First-principles data

Q: What does B3LYP-D4/C-PCM give for the fifth transition state in the aqueous cleavage of the Si-O bond of SiF3-OSn(OH)3 (a cluster model of a silicate of Sn) by F⁻ (3 further explicit waters, etchant at 1 mol/L, associative path; at this point: Si-O breaks)?
A: The Si-O distance (bond to the leaving group) is 2.896 Å and the magnitude of the imaginary frequency is 68 cm-1.

Task: estimate the B3LYP-D4/C-PCM result for the first transition state in the aqueous cleavage of the Si-O bond of Si(OH)3-OSi(OSiH3)3 (a cluster model of SiO2) by H3PO4 (3 further explicit waters, etchant at 1 mol/L, associative path; at this point: Si-O forms).
Answer: Si-O distance (bond to the leaving group) 1.665 Å, magnitude of the imaginary frequency 97 cm-1, Si-O distance (forming bond) 2.112 Å and angle between the forming bond and the bond to the leaving group 85 degrees

Task: estimate the B3LYP-D4/C-PCM result for the intermediate in the aqueous cleavage of the Si-O bond of Si(CH2CH2CF3)(CH3)2-OSiH3 (a cluster model of a silylated oxide or low-k film) by HF (3 further explicit waters, etchant at 1 mol/L, associative path; at this point: adduct).
Answer: Si-O distance (bond to the leaving group) 1.826 Å, Si-F distance (new bond) 1.970 Å and angle between the new bond and the bond to the leaving group 170 degrees

Task: estimate the B3LYP-D4/C-PCM result for TS3 of F⁻ attack on the Si-O bond of the SiF₃-OSi(OH)₃ cluster model of SiO₂ in aqueous solution (4 further explicit waters, etchant at 1 mol/L, associative path; at this point: 2 H transfers).
Answer: Si-O distance (bond to the leaving group) 1.737 Å and magnitude of the imaginary frequency 790 cm-1

Q: What does B3LYP-D4/C-PCM give for the second transition state for Si–O bond breaking in SiO₂ wet etching by aqueous F⁻ (cluster model Si(OSiH₃)(OH)₂-OSiH₃) (6 further explicit waters, etchant at 1 mol/L, associative path; at this point: Si-O breaks)?
A: The Si-O distance (bond to the leaving group) is 2.438 Å and the magnitude of the imaginary frequency is 98 cm-1.

Q: What does B3LYP-D4/C-PCM give for the fourth transition state in the aqueous cleavage of the Si-O bond of SiF3-OZr(OH)3 (a cluster model of a silicate of Zr) by water (3 further explicit waters, in pure water, associative path; at this point: H transfer)?
A: The Si-O distance (bond to the leaving group) is 1.842 Å and the magnitude of the imaginary frequency is 539 cm-1.

Q: What does B3LYP-D4/C-PCM give for the third TS in the Si-O bond-breaking reaction between HF₂⁻(aq) and the SiO₂ model cluster Si(OSiH₃)(OH)₂-OSiH₃ (2 further explicit waters, etchant at 1 mol/L, associative path; at this point: Si-O breaks)?
A: The Si-O distance (bond to the leaving group) is 2.184 Å and the magnitude of the imaginary frequency is 92 cm-1.